As measured, Na2Ti3O7 (P21/m) has an optical gap of 3.7 eV (pristine, undoped, UV-vis diffuse reflectance). At the r2SCAN+rVV10 level, Na2Ti3O7 (P21/m) shows a theoretical Eg of 3.6 eV.
At the r2SCAN+rVV10 level, orthorhombic Al(OH)₂F·H₂O (Cmc2₁) shows a magnetic moment of 0.0 μ_B/atom.